Simulation summary

According to LC-ωPBE-D3(BJ)/SMD//B3LYP-D4, the aqueous cleavage of the Ge-Sn bond of Ge(OH)3-SnH3 (a cluster model of GeSn) by water (3 further explicit waters, in pure water, associative path) (remark: this method missed its lab check) has a ΔG(separated reactants → reactant complex) at 25 °C of 16.3 kJ mol⁻¹, a ΔG for forming the first intermediate, an adduct, from the separate reactants at 25 °C of 96.2 kJ mol⁻¹, a ΔG of TS2 vs. separated reactants (Ge–Sn cleavage, 25 °C) of 141.1 kJ mol⁻¹, a ΔG(IM2) relative to isolated reactants (bond cleaved, new group on central atom, T = 25 °C) of 140.5 kJ mol⁻¹, a TS3 free energy referenced to the free reactants (H transfer, 25 °C) of 140.1 kJ mol⁻¹ and a ΔG of the product complex vs. separated reactants (25 °C) of 29.7 kJ mol⁻¹.
At the LC-ωPBE-D3(BJ)/SMD//B3LYP-D4 level, HF₂⁻-induced Si–Si cleavage of SiH(SiH₃)(OH)-SiH₃ in water (cluster model for Si) (3 additional explicit H₂O, etchant at 1 mol L⁻¹, associative reaction path) (remark: this method missed its lab check) shows a ΔG(separated reactants → reactant complex) at 25 °C of 21.9 kJ mol⁻¹, a free energy of TS1 with respect to the isolated reactants at 25 °C (Si–F formation with 2 H transfers) of 61.9 kJ mol⁻¹, a ΔG for forming the first intermediate, an adduct, from the separate reactants at 25 °C of 38.3 kJ mol⁻¹, a ΔG_TS2 (Si-Si breaking, T = 25 °C, relative to the free reactants) of 81.1 kJ mol⁻¹, a ΔG(IM2) relative to isolated reactants (bond cleaved, new group on central atom, T = 25 °C) of 79.4 kJ mol⁻¹ and a Gibbs free energy of TS3 (2 H transfers) relative to the separated reactants at 25 °C of 76.9 kJ mol⁻¹.
According to ωB97M-V/C-PCM//B3LYP-D4, the wet-etch step in which aqueous OH⁻ breaks the Si-O bond of SiH(OH)₂-OSiH₃ (a cluster representing HSQ) (3 additional explicit H₂O, etchant at 1 mol L⁻¹, associative reaction path) (remark: this method missed its lab check) has a ΔG(separated reactants → reactant complex) at 25 °C of -16.8 kJ mol⁻¹, a Gibbs free energy of the first transition state (Si-O bond formation) relative to the separated reactants at 25 °C of 26.4 kJ mol⁻¹, a ΔG of the adduct intermediate with respect to the separate reactants at 25 °C of 0.9 kJ mol⁻¹, a ΔG of TS2 vs. separated reactants (Si–O cleavage, 25 °C) of 17.0 kJ mol⁻¹ and a ΔG of the product complex vs. separated reactants (25 °C) of -20.4 kJ mol⁻¹.
At the r2SCAN-D4/SMD//B3LYP-D4 level, the aqueous cleavage of the Si-N bond of Si(NHSiH3)2(NH2)-NHSiH3 (a cluster model of silicon nitride) by water (3 further explicit waters, in pure water, associative path) (remark: this method missed its lab check) shows a ΔG(separated reactants → reactant complex) at 25 °C of 7.6 kJ mol⁻¹, a Gibbs free energy of the first transition state (Si-O bond formation) relative to the separated reactants at 25 °C of 74.7 kJ mol⁻¹, a ΔG for forming the first intermediate, an adduct, from the separate reactants at 25 °C of -4.1 kJ mol⁻¹, a relative Gibbs energy of TS2 (2 H transfers, 25 °C, separated reactants = 0) of 38.3 kJ mol⁻¹, a G(INT2, adduct) − G(separated reactants) at 25 °C of 17.2 kJ mol⁻¹ and a ΔG of the product complex vs. separated reactants (25 °C) of -34.8 kJ mol⁻¹.
At the PBE0-D3(BJ)/SMD//B3LYP-D4 level, Si-H bond cleavage in Si(OSiH₃)₃-H (cluster model of Si native oxide) by aqueous NH₂O⁻ (3 additional explicit H₂O, etchant at 1 mol L⁻¹, associative reaction path) (remark: this method missed its lab check) shows a ΔG(separated reactants → reactant complex) at 25 °C of 38.3 kJ mol⁻¹, a ΔG for forming the first intermediate, an adduct, from the separate reactants at 25 °C of -4.6 kJ mol⁻¹, a G(TS2) − G(separated reactants) for the Si–O bond-forming and H-transfer step at 25 °C of 37.9 kJ mol⁻¹, a G(INT2, adduct) − G(separated reactants) at 25 °C of 29.4 kJ mol⁻¹, a Gibbs energy of the third transition state relative to the separated reactants (Si-H breaks and H transfer, 25 °C) of 45.0 kJ/mol and a ΔG of the product complex vs. separated reactants (25 °C) of -74.6 kJ mol⁻¹.
At the r2SCAN-D4/SMD//B3LYP-D4 level, the aqueous cleavage of the Si-F bond of Si(OH)3-F by HO2⁻ (keeping its O-O bond) (3 additional explicit H₂O, etchant at 1 mol L⁻¹, associative reaction path) (remark: this method missed its lab check) shows a ΔG(separated reactants → reactant complex) at 25 °C of -27.0 kJ mol⁻¹, a Gibbs free energy of the first transition state (Si-O bond formation) relative to the separated reactants at 25 °C of 3.6 kJ mol⁻¹, a ΔG of the adduct intermediate with respect to the separate reactants at 25 °C of -22.4 kJ mol⁻¹, a ΔG of TS2 vs. separated reactants (Si–F cleavage, 25 °C) of 6.3 kJ mol⁻¹ and a ΔG of the product complex vs. separated reactants (25 °C) of -23.6 kJ mol⁻¹.
According to r2SCAN-D4/SMD//B3LYP-D4, the aqueous oxidation of the Ge-H bond of GeH(GeH3)F-H (a cluster model of germanium) by HO2⁻ (3 further explicit waters, etchant at 1 mol/L, multistep oxidation) (remark: this method missed its lab check) has a ΔG(separated reactants → reactant complex) at 25 °C of 21.9 kJ mol⁻¹, a free energy of TS1 with respect to the isolated reactants at 25 °C (Ge–O formation with 2 H transfers) of 20.4 kJ mol⁻¹, a ΔG of the adduct intermediate with respect to the separate reactants at 25 °C of -13.3 kJ mol⁻¹, a TS2 free energy at 25 °C referenced to infinitely separated reactants (H-O bond making, Ge-H and O-O bond breaking) of 54.6 kJ mol⁻¹ and a ΔG of the product complex vs. separated reactants (25 °C) of -383.7 kJ mol⁻¹.
At the DLPNO-CCSD(T)/CBS//B3LYP-D4 plus ωB97M-V/SMD solvation level, the reaction in water of the HF₂⁻ anion with the silicon nitride model compound SiF₃-NHSiH₃ to break the Si–N bond (3 additional explicit H₂O, etchant at 1 mol L⁻¹, associative reaction path) (remark: this method missed its lab check) shows a ΔG(separated reactants → reactant complex) at 25 °C of 26.6 kJ mol⁻¹, a ΔG for forming the first intermediate, an adduct, from the separate reactants at 25 °C of -17.9 kJ mol⁻¹, a G(INT2, adduct) − G(separated reactants) at 25 °C of -3.9 kJ mol⁻¹, a relative Gibbs energy of the third transition state (Si-O bond formation, 25 °C, separated reactants = 0) of 1.2 kJ mol⁻¹, an Int3 adduct free energy vs. free reactants (25 °C) of -45.5 kJ mol⁻¹ and a ΔG(TS4) vs. separated reactants (Si-N breaks, H transfer, 25 °C) of -24.8 kJ mol⁻¹.
At the PBE0-D3(BJ)/SMD//B3LYP-D4 level, the aqueous cleavage of the Si-O bond of SiF-O at a corner of the cage Si4O6, whose other corners bear H (a cluster model of SiO2) by HF with H3O⁺ (associative route in 1 M pre-associated etchant with 3 extra explicit solvent waters) (remark: this method missed its lab check) shows a ΔG(separated reactants → reactant complex) at 25 °C of 33.2 kJ mol⁻¹, a Gibbs free energy of the first transition state (Si-F bond formation and H transfer) relative to the separated reactants at 25 °C of 49.2 kJ mol⁻¹, a ΔG of the adduct intermediate with respect to the separate reactants at 25 °C of 28.9 kJ mol⁻¹ and a ΔG of the product complex vs. separated reactants (25 °C) of -55.3 kJ mol⁻¹.
At the ωB97M-V/C-PCM//B3LYP-D4 level, aqueous-phase silicon–oxygen bond cleavage by HF in hydrogen silsesquioxane modeled as the SiH₂(OH)–OSiH₃ cluster (3 additional explicit H₂O, etchant at 1 mol L⁻¹, associative reaction path) (remark: this method missed its lab check) shows a ΔG(separated reactants → reactant complex) at 25 °C of 22.3 kJ mol⁻¹, a free energy of TS1 with respect to the isolated reactants at 25 °C (Si–F formation with 2 H transfers) of 58.9 kJ mol⁻¹, a ΔG for forming the first intermediate, an adduct, from the separate reactants at 25 °C of 50.7 kJ mol⁻¹, a G(INT2, adduct) − G(separated reactants) at 25 °C of 30.1 kJ mol⁻¹ and a ΔG of the product complex vs. separated reactants (25 °C) of 18.2 kJ mol⁻¹.
At the r2SCAN-D4/SMD//B3LYP-D4 level, the cleavage of the Si–Br bond in the Si(SiH₃)₃–Br cluster model of halogen-etched silicon by OH⁻ in aqueous solution (3 additional explicit water molecules, 1 M etchant, direct pathway without adduct formation) (remark: this method missed its lab check) shows a ΔG(separated reactants → reactant complex) at 25 °C of 40.1 kJ mol⁻¹ and a ΔG of the product complex vs. separated reactants (25 °C) of -84.4 kJ mol⁻¹.
According to ωB97M-V/SMD//B3LYP-D4, the aqueous cleavage of the In-P bond of InCl2(H2O)-PH2 (a cluster model of InP) by OH⁻ (3 further explicit waters, etchant at 1 mol/L, hydrolysis) (remark: this method missed its lab check; includes the metal's uptake of water; the metal may hold too few waters) has a ΔG(separated reactants → reactant complex) at 25 °C of -40.3 kJ mol⁻¹, a Gibbs energy of the first transition state relative to the separated reactants (3 H transfers, 25 °C) of 61.3 kJ/mol, a free energy of the intermediate with respect to the isolated reactants at 25 °C (bond unbroken, no new group on the metal center except water) of -8.7 kJ mol⁻¹, a ΔG of TS2 vs. separated reactants (In–P cleavage, 25 °C) of -3.6 kJ mol⁻¹ and a ΔG of the product complex vs. separated reactants (25 °C) of -10.5 kJ mol⁻¹.
At the LC-ωPBE-D3(BJ)/SMD//B3LYP-D4 level, Si(OSiH₃)(OH)₂–OSiH₃ + H2O (aqueous Si–O cleavage assisted by NH₃, SiO₂ cluster model) (3 additional explicit H₂O, etchant at 1 mol L⁻¹, associative reaction path) (remark: this method missed its lab check) shows a ΔG(separated reactants → reactant complex) at 25 °C of 7.5 kJ mol⁻¹, a Gibbs free energy of the first transition state (Si-O bond formation and H transfer) relative to the separated reactants at 25 °C of 54.4 kJ mol⁻¹, a ΔG of the adduct intermediate with respect to the separate reactants at 25 °C of 34.4 kJ mol⁻¹, a ΔG of TS2 vs. separated reactants (Si–O cleavage, 25 °C) of 69.1 kJ mol⁻¹ and a ΔG of the product complex vs. separated reactants (25 °C) of 20.1 kJ mol⁻¹.
At the r2SCAN-D4/SMD//B3LYP-D4 level, OH⁻-induced Si–Si cleavage of SiH₂(OH)-SiH₂SiH₃ in water (cluster model for Si) (3 additional explicit H₂O, etchant at 1 mol L⁻¹, associative reaction path) (remark: this method missed its lab check) shows a ΔG(separated reactants → reactant complex) at 25 °C of -20.2 kJ mol⁻¹, a Gibbs free energy of the first transition state (Si-O bond formation) relative to the separated reactants at 25 °C of 29.1 kJ mol⁻¹, a ΔG for forming the first intermediate, an adduct, from the separate reactants at 25 °C of 14.2 kJ mol⁻¹, a ΔG(IM2) relative to isolated reactants (bond cleaved, new group on central atom, T = 25 °C) of -20.6 kJ mol⁻¹, a TS3 free energy referenced to the free reactants (H transfer, 25 °C) of -21.8 kJ mol⁻¹ and a ΔG of the product complex vs. separated reactants (25 °C) of -101.0 kJ mol⁻¹.
At the LC-ωPBE-D3(BJ)/SMD//B3LYP-D4 level, aq. H₂O₂ oxidation of Ga(OH)₂(H₂O)-PH₂ (Ga-P bond, GaP cluster model) (stepwise oxidation mechanism, 3 additional explicit waters, etchant concentration 1 mol/L) (remark: this method missed its lab check; includes the metal's uptake of water; the metal may hold too few waters) shows a ΔG(separated reactants → reactant complex) at 25 °C of -6.8 kJ mol⁻¹, a Gibbs energy of the first transition state relative to the separated reactants (P-O forms, O-O breaks and 2 H transfers, 25 °C) of 132.0 kJ/mol, a Gibbs energy of the first intermediate relative to the separated reactants (with the bond whole and no new group other than water on the metal after the oxidant has split, 25 °C) of -332.4 kJ/mol, a ΔG of TS2 vs. separated reactants (Ga–O formation, 25 °C) of -309.4 kJ mol⁻¹, a Gibbs energy of the second intermediate relative to the separated reactants (with the bond whole and a new group other than water on the metal after the oxidant has split, 25 °C) of -318.8 kJ/mol and a ΔG of the product complex vs. separated reactants (25 °C) of -343.5 kJ mol⁻¹.
At the PBE0-D3(BJ)/SMD//B3LYP-D4 level, aqueous Ge–Ge bond scission in the Ge model cluster Ge(GeH₃)₃–GeH₃ by HF (3 additional explicit water molecules, 1 M etchant, direct pathway without adduct formation) (remark: this method missed its lab check) shows a ΔG(separated reactants → reactant complex) at 25 °C of 25.8 kJ mol⁻¹, a free-energy barrier from the separated reactants for Ge–F bond formation and Ge–Ge bond cleavage with 4 hydrogen transfers at 25 °C of 182.4 kJ mol⁻¹ and a ΔG of the product complex vs. separated reactants (25 °C) of 62.5 kJ mol⁻¹.
According to LC-ωPBE-D3(BJ)/SMD//B3LYP-D4, the aqueous SiF₃-OGe(OH)₃ + HF reaction (Si–O cleavage, SiGe oxide cluster model) (3 additional explicit H₂O, etchant at 1 mol L⁻¹, associative reaction path) (remark: this method missed its lab check) has a ΔG(separated reactants → reactant complex) at 25 °C of 18.1 kJ mol⁻¹, a Gibbs free energy of the first transition state (Si-F bond formation) relative to the separated reactants at 25 °C of 35.0 kJ mol⁻¹, a ΔG for forming the first intermediate, an adduct, from the separate reactants at 25 °C of -7.2 kJ mol⁻¹, a G(TS2) − G(separated reactants) for the Si–O bond-forming and H-transfer step at 25 °C of 16.8 kJ mol⁻¹, a G(INT2, adduct) − G(separated reactants) at 25 °C of -0.7 kJ mol⁻¹ and a TS3 free energy referenced to the free reactants (H transfer, 25 °C) of -0.4 kJ mol⁻¹.
According to ωB97M-V/SMD//B3LYP-D4, the SiH₃-SiH₃/HF₂⁻ etch reaction (silicon cluster model, Si-Si bond breaking, aqueous) (3 additional explicit H₂O, etchant at 1 mol L⁻¹, associative reaction path) (remark: this method missed its lab check) has a ΔG(separated reactants → reactant complex) at 25 °C of 27.3 kJ mol⁻¹, a free energy of TS1 with respect to the isolated reactants at 25 °C (Si–F formation with 2 H transfers) of 67.6 kJ mol⁻¹, a ΔG for forming the first intermediate, an adduct, from the separate reactants at 25 °C of 59.1 kJ mol⁻¹, a ΔG(IM2) relative to isolated reactants (bond cleaved, new group on central atom, T = 25 °C) of 88.8 kJ mol⁻¹, a ΔG(isolated reactants → IM3) at 25 °C (bond broken and new group on the center in IM3) of 86.6 kJ mol⁻¹ and a ΔG of the product complex vs. separated reactants (25 °C) of -82.7 kJ mol⁻¹.
At the DLPNO-CCSD(T)/CBS//B3LYP-D4 plus ωB97M-V/SMD solvation level, the aqueous cleavage of the B-O bond of [B(OH)F2-OSiH3]⁻ (a cluster model of borosilicate glass) by HF (explicit solvation by 3 extra waters, 1 molar etchant, dissociative channel) (remark: this method missed its lab check) shows a ΔG(separated reactants → reactant complex) at 25 °C of 15.5 kJ mol⁻¹, a Gibbs energy of the first transition state relative to the separated reactants (B-O breaks and H transfer, 25 °C) of 73.4 kJ/mol, a ΔG(intermediate) vs. separated reactants (bond broken, site left vacant, 25 °C) of 67.3 kJ mol⁻¹ and a ΔG of the product complex vs. separated reactants (25 °C) of 0.8 kJ mol⁻¹.
At the PBE0-D3(BJ)/SMD//B3LYP-D4 level, the aqueous cleavage of the Si-As bond of Si(OH)3-AsH2 (a cluster model of arsenic-doped silicon) by F⁻ (3 additional explicit H₂O, etchant at 1 mol L⁻¹, associative reaction path) (remark: this method missed its lab check) shows a ΔG(separated reactants → reactant complex) at 25 °C of 10.2 kJ mol⁻¹, a Gibbs free energy of the first transition state (Si-F bond formation) relative to the separated reactants at 25 °C of 45.9 kJ mol⁻¹, a ΔG for forming the first intermediate, an adduct, from the separate reactants at 25 °C of 34.2 kJ mol⁻¹, a ΔG(IM2) relative to isolated reactants (bond cleaved, new group on central atom, T = 25 °C) of -4.3 kJ mol⁻¹, a TS3 free energy referenced to the free reactants (H transfer, 25 °C) of 10.2 kJ mol⁻¹ and a ΔG of the product complex vs. separated reactants (25 °C) of -41.5 kJ mol⁻¹.
According to PBE0-D3(BJ)/SMD//B3LYP-D4, the aqueous reaction SiF₃-NHSiH₃ + F⁻ + NH₄⁺ (Si–N cleavage, silicon nitride cluster model) (associative route in 1 M pre-associated etchant with 3 extra explicit solvent waters) (remark: this method missed its lab check) has a ΔG(separated reactants → reactant complex) at 25 °C of 15.9 kJ mol⁻¹, a Gibbs free energy of the first transition state (Si-F bond formation) relative to the separated reactants at 25 °C of 20.4 kJ mol⁻¹, a ΔG for forming the first intermediate, an adduct, from the separate reactants at 25 °C of -28.1 kJ mol⁻¹, a G(INT2, adduct) − G(separated reactants) at 25 °C of 11.7 kJ mol⁻¹, a TS3 free energy referenced to the free reactants (H transfer, 25 °C) of 7.8 kJ mol⁻¹ and an Int3 adduct free energy vs. free reactants (25 °C) of -19.9 kJ mol⁻¹.
According to r2SCAN-D4/SMD//B3LYP-D4, the wet-etch step in which aqueous HF₂⁻ breaks the Si-O bond of SiH₂(OSiH₃)-OSiH₃ (a cluster representing HSQ) (3 additional explicit H₂O, etchant at 1 mol L⁻¹, associative reaction path) (remark: this method missed its lab check) has a ΔG(separated reactants → reactant complex) at 25 °C of 32.8 kJ mol⁻¹, a Gibbs free energy of the first transition state (Si-F bond formation) relative to the separated reactants at 25 °C of 45.7 kJ mol⁻¹, a ΔG of the adduct intermediate with respect to the separate reactants at 25 °C of 28.7 kJ mol⁻¹, a Gibbs free energy of TS2 (Si–O bond cleavage with H transfer) relative to the separated reactants at 25 °C of 32.6 kJ mol⁻¹ and a ΔG of the product complex vs. separated reactants (25 °C) of 6.1 kJ mol⁻¹.
At the PBE0-D3(BJ)/SMD//B3LYP-D4 level, the attack by water, facilitated by aqueous H₂PO₄⁻, that cleaves the Si–N linkage of a Si(NH₂)₃-NH₂ cluster representing silicon nitride (3 additional explicit H₂O, etchant at 1 mol L⁻¹, associative reaction path) (remark: this method missed its lab check) shows a ΔG(separated reactants → reactant complex) at 25 °C of -1.1 kJ mol⁻¹, a Gibbs free energy of the first transition state (Si-O bond formation) relative to the separated reactants at 25 °C of 23.5 kJ mol⁻¹, a ΔG for forming the first intermediate, an adduct, from the separate reactants at 25 °C of -23.1 kJ mol⁻¹, a relative Gibbs energy of TS2 (2 H transfers, 25 °C, separated reactants = 0) of -16.1 kJ mol⁻¹, a G(INT2, adduct) − G(separated reactants) at 25 °C of -56.4 kJ mol⁻¹ and a relative Gibbs energy of the third transition state (Si-O bond formation, 25 °C, separated reactants = 0) of 22.3 kJ mol⁻¹.
According to r2SCAN-D4/SMD//B3LYP-D4, SiO₂ etching by aqueous HF₂⁻ plus NH₄⁺ (cluster Si(OH)₂F-OSiH₃, Si-O bond broken) (associative route in 1 M pre-associated etchant with 3 extra explicit solvent waters) (remark: this method missed its lab check) has a ΔG(separated reactants → reactant complex) at 25 °C of -1.5 kJ mol⁻¹, a Gibbs free energy of the first transition state (Si-F bond formation and H transfer) relative to the separated reactants at 25 °C of 26.9 kJ mol⁻¹, a ΔG of the adduct intermediate with respect to the separate reactants at 25 °C of 7.7 kJ mol⁻¹, a Gibbs free energy of TS2 (Si–O bond cleavage with H transfer) relative to the separated reactants at 25 °C of 34.5 kJ mol⁻¹ and a ΔG of the product complex vs. separated reactants (25 °C) of -5.0 kJ mol⁻¹.